Computed values

rev-vdW-DF2 predicts that atomic O adsorbed on bare ZrN(100) (coverage 0.73 per nm²) (remark: a bond of the surface opens) has a closest bonding distance of adsorbate O to surface Zr of 1.79 Å. r2SCAN+rVV10 gives RuCpEt(CO)2 adsorbed on hydroxylated monoclinic ZrO2(-111), with 4.5 bridging OH per nm² (coverage 0.75 per nm², intact) a closest bonding distance of adsorbate O to surface Zr of 2.59 Å, a length of the shortest O-H···O H-bond, measured from the surface H atom to the acceptor of 1.92 Å and a largest-magnitude change in Ru-C bond length on adsorption (signed) of -0.016 Å.